First-principles data

Crystal	Space group	Functional	Remark	Result
monoclinic Cu2S3Si	-	r2SCAN	signs depend on the cell's orientation	piezoelectric coefficient d11 -1.2 pC/N; piezoelectric coefficient d12 0.1 pC/N; piezoelectric coefficient d13 0.5 pC/N; piezoelectric coefficient d15 1.4 pC/N; piezoelectric coefficient d24 -0.9 pC/N; piezoelectric coefficient d26 -0.8 pC/N
triclinic Ag2AsCuO4	P1	r2SCAN	signs depend on the cell's orientation	piezoelectric coefficient d21 -11.1 pC/N; piezoelectric coefficient d22 4.9 pC/N; piezoelectric coefficient d23 8.5 pC/N; piezoelectric coefficient d24 -3.8 pC/N; piezoelectric coefficient d25 9.6 pC/N; piezoelectric coefficient d26 -4.3 pC/N
Li2SnSe3	Cc	r2SCAN+rVV10 and r2SCAN	signs depend on the cell's orientation	piezoelectric coefficient d11 -3.0 pC/N; piezoelectric coefficient d12 2.5 pC/N; piezoelectric coefficient d13 0.2 pC/N; piezoelectric coefficient d15 -8.9 pC/N; piezoelectric coefficient d24 -9.5 pC/N; piezoelectric coefficient d26 -1.1 pC/N
AgBS2	P21	r2SCAN	signs depend on the cell's orientation	piezoelectric coefficient d34 7.9 pC/N; piezoelectric coefficient d36 -2.0 pC/N
monoclinic AlGa3N4	Pm	r2SCAN	signs depend on the cell's orientation	piezoelectric coefficient d11 2.9 pC/N; piezoelectric coefficient d12 -1.5 pC/N; piezoelectric coefficient d13 -1.4 pC/N; piezoelectric coefficient d15 0.0 pC/N; piezoelectric coefficient d24 0.3 pC/N; piezoelectric coefficient d26 -3.0 pC/N
hexagonal neodymium heptatantalate (NdTa7O19)	P-6c2	r2SCAN	signs depend on the cell's orientation	piezoelectric coefficient d22 2.6 pC/N
cubic InIrMgZr	F-43m	r2SCAN	signs depend on the cell's orientation	piezoelectric coefficient d14 -7.3 pC/N
MgCd7O8	P3m1	r2SCAN	signs depend on the cell's orientation	piezoelectric coefficient d15 -21.5 pC/N; piezoelectric coefficient d22 2.5 pC/N; piezoelectric coefficient d31 -22.8 pC/N; piezoelectric coefficient d33 54.1 pC/N
stannite Cu2HgGeS4	I-42m	r2SCAN	signs depend on the cell's orientation	piezoelectric coefficient d14 -12.9 pC/N; piezoelectric coefficient d36 -2.8 pC/N
BiNiRhO6	P42nm	r2SCAN+U and PBEsol+U	signs depend on the cell's orientation	piezoelectric coefficient d15 -8.4 pC/N; piezoelectric coefficient d31 -1.7 pC/N; piezoelectric coefficient d33 2.5 pC/N
triclinic Mn3O8Te	P1	r2SCAN+U and HSE06	signs depend on the cell's orientation	piezoelectric coefficient d31 2.8 pC/N; piezoelectric coefficient d32 0.9 pC/N; piezoelectric coefficient d33 -1.9 pC/N; piezoelectric coefficient d34 3.5 pC/N; piezoelectric coefficient d35 4.6 pC/N; piezoelectric coefficient d36 -1.5 pC/N
monoclinic AsP3Ru2	Pm	r2SCAN	signs depend on the cell's orientation	piezoelectric coefficient d11 -0.3 pC/N; piezoelectric coefficient d12 0.3 pC/N; piezoelectric coefficient d13 0.1 pC/N; piezoelectric coefficient d15 0.1 pC/N; piezoelectric coefficient d24 -0.5 pC/N; piezoelectric coefficient d26 -0.6 pC/N
hexagonal MnOSe6Y4	P63mc	r2SCAN and PBEsol+U	signs depend on the cell's orientation	piezoelectric coefficient d15 -16.3 pC/N; piezoelectric coefficient d31 -0.1 pC/N; piezoelectric coefficient d33 -1.1 pC/N
tetragonal BeCu2S4Si	I-42m	r2SCAN	signs depend on the cell's orientation	piezoelectric coefficient d14 -1.8 pC/N; piezoelectric coefficient d36 0.4 pC/N
trigonal AlGeHSr	P3m1	r2SCAN	signs depend on the cell's orientation	piezoelectric coefficient d15 -0.8 pC/N; piezoelectric coefficient d22 2.5 pC/N; piezoelectric coefficient d31 0.1 pC/N; piezoelectric coefficient d33 -8.4 pC/N
Ca2La2MgTi3O12	P1	r2SCAN	signs depend on the cell's orientation	piezoelectric coefficient d31 -2.0 pC/N; piezoelectric coefficient d32 0.2 pC/N; piezoelectric coefficient d33 2.9 pC/N; piezoelectric coefficient d34 3.6 pC/N; piezoelectric coefficient d35 9.1 pC/N; piezoelectric coefficient d36 0.5 pC/N